First-principles data

crystal	space group	case	functional	electronic density of states near the Fermi level (within about 0.2 eV) [states/eV per atom]	Hill shear modulus [GPa]	isotropic Young's modulus in the Voigt–Reuss–Hill (VRH) scheme [GPa]	elastic constant C11 [GPa]	elastic constant C12 [GPa]	elastic constant C44 [GPa]
PbSnS3	Pm-3m	at 12 GPa	LDA	0.247	47.44	126.1	237.1	65.74	31.22